We ran r2SCAN on Na2CaHg3Bi3 (space group P63/mcm) and found that its crystallographic density Dx is 7.84 g cm⁻³, its energy relative to competing phases is 84 meV per atom, its crystal binding energy relative to isolated atoms is 1.69 eV/atom and its total DOS at the Fermi energy is 0.30 per eV per atom. When Cs6Tl2Pb3Sn4 (space group P1) is calculated with r2SCAN, the crystallographic density Dx is 4.97 g cm⁻³, the energy relative to competing phases is 16 meV per atom and the crystal binding energy relative to isolated atoms is 2.31 eV/atom. Measurements on AgInTe2 (I-42d) find a density of 6.08 g/cm³ (chalcopyrite) and a cohesive energy of 2.68 eV per atom (heat of atomization). We ran r2SCAN+rVV10 on AgInTe2 (space group I-42d) and found that its crystallographic density Dx is 5.93 g cm⁻³, its energy relative to competing phases is -20 meV per atom and its crystal binding energy relative to isolated atoms is 3.03 eV/atom. We ran r2SCAN+rVV10 on K4TiMn2As4 (space group I-42m) and found that its crystallographic density Dx is 3.45 g cm⁻³, its energy relative to competing phases is 37 meV per atom and its crystal binding energy relative to isolated atoms is 3.23 eV/atom. In experiments on MgH2 (P42/mnm), the density is 1.45 g/cm³ and the cohesive energy is 658.3 kJ/mol, or 2.274 eV per atom (298 K). When MgH2 (space group Pnma) is calculated with r2SCAN, the crystallographic density Dx is 1.79 g cm⁻³, the energy relative to competing phases is 95 meV per atom and the crystal binding energy relative to isolated atoms is 2.30 eV/atom. When RbNb3O2N4 (space group Immm) is calculated with r2SCAN+rVV10, the crystallographic density Dx is 4.95 g cm⁻³, the energy relative to competing phases is 36 meV per atom and the crystal binding energy relative to isolated atoms is 6.23 eV/atom. In experiments on ZrF4 (C2/c), the density is 4.6 g/cm³ (289 K) and the cohesive energy is 5.85 eV per atom (heats of formation). We ran r2SCAN+rVV10 on ZrF4 (space group I4/mmm) and found that its crystallographic density Dx is 4.22 g cm⁻³ and its crystal binding energy relative to isolated atoms is 5.85 eV/atom. When S (Fddd) is measured, the cohesive energy is 277 kJ/mol, or 2.87 eV per atom. When S (S8 molecular solid, Fddd) is measured, the density is 2.07 g/cm³ (298 K). We ran r2SCAN+rVV10 on S (space group P3121) and found that its crystallographic density Dx is 2.24 g cm⁻³ and its crystal binding energy relative to isolated atoms is 3.05 eV/atom. When BaPtSi3 (space group I4mm) is calculated with PBE, the crystallographic density Dx is 6.96 g cm⁻³, the crystal binding energy relative to isolated atoms is 4.84 eV/atom and the total DOS at the Fermi energy is 0.34 per eV per atom. Measurements on CaCeF6 (hexagonal) find a density of 5 g/cm³ (experimental density). When CaCeF6 (space group Amm2) (spin polarisation off) is calculated with r2SCAN, the crystallographic density Dx is 4.80 g cm⁻³ and the crystal binding energy relative to isolated atoms is 5.45 eV/atom. We ran r2SCAN on BaTa2V2O11 (space group R-3m) and found that its crystallographic density Dx is 5.13 g cm⁻³, its energy relative to competing phases is -21 meV per atom and its crystal binding energy relative to isolated atoms is 6.65 eV/atom. When ZnGeN2 (space group Pmn21) is calculated with PBE, the crystallographic density Dx is 5.76 g cm⁻³, the crystal binding energy relative to isolated atoms is 3.88 eV/atom and the total DOS at the Fermi energy is 0.01 per eV per atom. When CrGeO4 (space group Pmn21) is calculated with r2SCAN+U, the crystallographic density Dx is 5.55 g cm⁻³, the energy relative to competing phases is 8 meV per atom and the total DOS at the Fermi energy is 0.06 per eV per atom. When CsFePO4 (space group Pnma) is calculated with r2SCAN, the crystallographic density Dx is 3.87 g cm⁻³, the energy relative to competing phases is 15 meV per atom and the crystal binding energy relative to isolated atoms is 5.04 eV/atom. We ran r2SCAN+U on CoNbF6 (space group P-1) and found that its crystallographic density Dx is 4.00 g cm⁻³ and its energy relative to competing phases is 39 meV per atom. Measurements on LuF3 (Pnma) find a density of 8.44 g/cm³. We ran PBE on LuF3 (space group R-3) and found that its crystallographic density Dx is 4.56 g cm⁻³, its energy relative to competing phases is 139 meV per atom and its crystal binding energy relative to isolated atoms is 5.80 eV/atom.